HSE06 predicts that the (100) surface of PtPd3 [I4/mmm] (5.8 Å film) has a density of states within about 0.2 eV of the Fermi level of 0.937 states/eV per atom.